Simulation summary

We ran PBEsol on TlSbO3 (space group R-3) and found that its effective mass of electrons is 0.67 m_0. We ran PBE on a freestanding sheet of WSe2 and found that its directional harmonic mean hole mass ⟨1/mh*⟩⁻¹ is 0.432 m_0 and its in-plane ⟨Y2D⟩ is 115.0 N/m. When ZnHgTe2 (space group R3m) (+2% biaxial strain in the (0001) plane) is calculated with Stillinger-Weber (force field), the strain energy per atom is 6.459 meV per atom and the average in-plane normal stress (+ tensile, − compressive) is 1.658 GPa. When HFeSe2 (space group Pnnm) is calculated with LDA, the density of states N(E) averaged over approximately EF ± 0.2 eV is 0.598 states/eV per atom, the spin polarization near EF is 8.60 % and the maximum atom-resolved spin moment is 0.552 μ_B.